Computed values

1. SiHCl3 adsorbate on a hydroxylated In2O3(111) surface (bixbyite structure) with a bridging OH coverage of 3.4 per nm², molecular adsorption, coverage 0.56 nm⁻²: r2SCAN+rVV10 shortest Cl_ads–In_surf bond distance 2.67 Å, shortest Si_ads–O_surf bond distance 1.68 Å, largest change in silicon-chlorine bond length on adsorption 0.309 Å, largest change in silicon-hydrogen bond length on adsorption 0.035 Å